Task: estimate the r²SCAN+U result for tetragonal BrHOV (I4$_{1}$md, #109).
Answer: lead of parallel spins over the best other order -25 meV per magnetic atom

Task: estimate the r²SCAN+rVV10 result for LiCaBi (P-62m).
Answer: density 5.42 g/cm³ and cohesive energy 3.09 eV/atom

Task: estimate the DFT (r2SCAN) result for D019 InNi$_{3}$.
Answer: volume 12.7 Å³/atom

Task: estimate the r²SCAN+rVV10 result for orthorhombic Cs$_{2}$P$_{2}$Pd (Cmcm, #63).
Answer: energy of formation -0.67 eV/atom